DFT results

Formula & System & Theory & Remark & Thermodynamic transition level ε(+1/0) relative to the valence band maximum of amorphous InGaZnO$_{4}$ [eV] \\
\hline
an O vacancy with added S near the interface of amorphous SiO2 on amorphous InGaZnO4 (model 2) & 1.3 Å into the amorphous InGaZnO4 from interface 2 & TASK & one site in one model; a metastable level in HSE06; the glass itself may hold the carrier; the same calculation in HSE06 missed its lab check & 0.01 \\